Calculated properties

Formula & Space group & Method & Result & expt. \\
\hline
Sr2MnNbO6 & C2/c & r2SCAN+U shifted to the HSE06 gap & refractive index n (λ → ∞) 2.17; ε_inf 4.70; index of refraction at 589 nm 2.27; long-wavelength refractive-index anisotropy 0.046; Δn at 589 nm 0.077; direct absorption onset at α = 1 μm⁻¹ 2.85 eV & - \\
Fr3(SO4)2 & C2/m & r2SCAN shifted to the HSE06 gap & refractive index n (λ → ∞) 2.61; ε_inf 6.83; index of refraction at 589 nm 1.60; long-wavelength refractive-index anisotropy 2.135; Δn at 589 nm 0.285; direct absorption onset at α = 1 μm⁻¹ 0.57 eV & - \\
InYF6 & No. 225 & r2SCAN shifted to the HSE06 gap & refractive index n (λ → ∞) 1.37; ε_inf 1.89; index of refraction at 589 nm 1.38; Abbe value 88; direct absorption onset at α = 1 μm⁻¹ 8.83 eV; calculated absorption onset energy minus bandgap 0.53 eV & - \\
CoBa2SbO6 & No. 139 & r2SCAN+U shifted to the HSE06 gap & refractive index n (λ → ∞) 2.18; ε_inf 4.73; index of refraction at 589 nm 2.31; long-wavelength refractive-index anisotropy 0.242; Δn at 589 nm 0.353; Abbe value 9.1 & - \\
Co4MgO8 & No. 12 & r2SCAN+U shifted to the HSE06 gap & refractive index n (λ → ∞) 2.57; ε_inf 6.58; index of refraction at 589 nm 2.85; long-wavelength refractive-index anisotropy 0.260; Δn at 589 nm 0.365; direct absorption onset at α = 1 μm⁻¹ 2.61 eV & - \\
PuAcNa2Se4 & No. 10 & r2SCAN+rVV10 shifted to the HSE06 gap & refractive index n (λ → ∞) 2.27; ε_inf 5.14; index of refraction at 589 nm 2.41; long-wavelength refractive-index anisotropy 0.172; Δn at 589 nm 0.272; direct absorption onset at α = 1 μm⁻¹ 2.47 eV & - \\
zinc-blende manganese telluride & - & r2SCAN+rVV10 shifted to the HSE06 gap & refractive index n (λ → ∞) 2.52; ε_inf 6.36; index of refraction at 589 nm 2.74; Abbe value 8.2; direct absorption onset at α = 1 μm⁻¹ 3.11 eV; calculated absorption onset energy minus bandgap 0.32 eV & MnTe (P63/mmc): refractive index = 3.26 (at 589 nm); MnTe (hexagonal, P63/mmc): electronic permittivity = 11.5 (single crystal, 300 K, unpolarised light, Kramers-Kronig of IR reflectance) \\
C26H22N4O4 & No. 2 & r2SCAN+rVV10 shifted to the HSE06 gap & refractive index n (λ → ∞) 1.87; ε_inf 3.49; index of refraction at 589 nm 1.98; long-wavelength refractive-index anisotropy 0.465; Δn at 589 nm 0.644; Abbe value 7.3 & - \\
LaPbTlBr6 & No. 163 & r2SCAN shifted to the HSE06 gap + SOC & refractive index n (λ → ∞) 1.97; ε_inf 3.90; index of refraction at 589 nm 2.05; long-wavelength refractive-index anisotropy 0.047; Δn at 589 nm 0.054; Abbe value 17 & - \\
HfAc3Rb3O8 & No. 166 & r2SCAN shifted to the HSE06 gap & refractive index n (λ → ∞) 1.81; ε_inf 3.29; index of refraction at 589 nm 1.85; long-wavelength refractive-index anisotropy 0.095; Δn at 589 nm 0.104; Abbe value 35 & - \\
NiHfGe & No. 216 & r2SCAN shifted to the HSE06 gap & refractive index n (λ → ∞) 4.15; ε_inf 17.2; index of refraction at 589 nm 5.49; direct absorption onset at α = 1 μm⁻¹ 1.70 eV; calculated absorption onset energy minus bandgap 0.99 eV; direct absorption onset at α = 10 μm⁻¹ 1.85 eV & - \\
thortveitite-type manganese pyroarsenate & - & r2SCAN+U shifted to the HSE06 gap & refractive index n (λ → ∞) 1.81; ε_inf 3.26; index of refraction at 589 nm 1.84; long-wavelength refractive-index anisotropy 0.020; Δn at 589 nm 0.021; Abbe value 37 & - \\
YAM (YAM) & - & r2SCAN shifted to the HSE06 gap & refractive index n (λ → ∞) 1.81; ε_inf 3.27; index of refraction at 589 nm 1.83; long-wavelength refractive-index anisotropy 0.020; Δn at 589 nm 0.021; Abbe value 50 & Y4Al2O9 (phase not stated): refractive index = 1.76 (sputtered film, middle of transparent range) \\
NOClF4 & I4cm & r2SCAN+rVV10 shifted to the HSE06 gap & refractive index n (λ → ∞) 1.77; ε_inf 3.12; index of refraction at 589 nm 1.82; long-wavelength refractive-index anisotropy 0.161; Δn at 589 nm 0.161; Abbe value 20 & - \\
Cr3P4O14 & No. 2 & r2SCAN+U shifted to the HSE06 gap & refractive index n (λ → ∞) 1.74; ε_inf 3.04; index of refraction at 589 nm 1.77; long-wavelength refractive-index anisotropy 0.041; Δn at 589 nm 0.038; Abbe value 32 & - \\
VNpLiO6 & No. 2 & r2SCAN shifted to the HSE06 gap & refractive index n (λ → ∞) 1.92; ε_inf 3.67; index of refraction at 589 nm 1.96; long-wavelength refractive-index anisotropy 0.056; Δn at 589 nm 0.059; Abbe value 31 & - \\
Cs2Li2GeO4 & P-1 & r2SCAN shifted to the HSE06 gap & refractive index n (λ → ∞) 1.72; ε_inf 2.95; index of refraction at 589 nm 1.74; long-wavelength refractive-index anisotropy 0.019; Δn at 589 nm 0.020; Abbe value 46 & - \\
U2Rb3O5F2 & No. 63 & r2SCAN+U shifted to the HSE06 gap & refractive index n (λ → ∞) 1.82; ε_inf 3.31; index of refraction at 589 nm 1.87; long-wavelength refractive-index anisotropy 0.090; Δn at 589 nm 0.093; direct absorption onset at α = 1 μm⁻¹ 2.74 eV & - \\
AuCs3Te2 & No. 167 & r2SCAN+rVV10 shifted to the HSE06 gap & refractive index n (λ → ∞) 2.04; ε_inf 4.14; index of refraction at 589 nm 2.17; long-wavelength refractive-index anisotropy 0.345; Δn at 589 nm 0.460; Abbe value 9.3 & - \\
CrNa4SbO6 & No. 5 & r2SCAN+U shifted to the HSE06 gap & refractive index n (λ → ∞) 1.81; ε_inf 3.26; index of refraction at 589 nm 1.84; long-wavelength refractive-index anisotropy 0.078; Δn at 589 nm 0.087; Abbe value 35 & - \\
dibenzotetrathiafulvalene & No. 9 & r2SCAN+rVV10 shifted to the HSE06 gap & refractive index n (λ → ∞) 2.02; ε_inf 4.09; index of refraction at 589 nm 2.14; long-wavelength refractive-index anisotropy 0.644; Δn at 589 nm 0.797; Abbe value 9.4 & - \\
ordered Ba0.5Ca0.5Te2 & No. 125 & r2SCAN+rVV10 shifted to the HSE06 gap & refractive index n (λ → ∞) 2.94; ε_inf 8.65; index of refraction at 589 nm 3.80; long-wavelength refractive-index anisotropy 0.691; Δn at 589 nm 1.309; direct absorption onset at α = 1 μm⁻¹ 1.94 eV & - \\
BaCo2(PO4)2 & P-3 & r2SCAN+U shifted to the HSE06 gap & refractive index n (λ → ∞) 1.61; ε_inf 2.61; index of refraction at 589 nm 1.63; long-wavelength refractive-index anisotropy 0.013; Δn at 589 nm 0.014; Abbe value 55 & - \\
NaZn2BO4 & I-42m & r2SCAN shifted to the HSE06 gap & refractive index n (λ → ∞) 1.77; ε_inf 3.13; index of refraction at 589 nm 1.79; long-wavelength refractive-index anisotropy 0.021; Δn at 589 nm 0.021; Abbe value 46 & - \\